According to PET-OMAD-S (machine-learned potential), trigonal Al2Ga3BAs6 in P3m1 has an average volume per atom of 21.2 Å3/atom.

At the SevenNet-l3i5 (machine-learned potential) level, Ba4As2ClBr in P2/m (on the lattice of Sr4As2ClBr) shows a wavenumber of the lowest-lying optical phonon at the Brillouin zone centre (negative if imaginary) of 22.36 cm-1.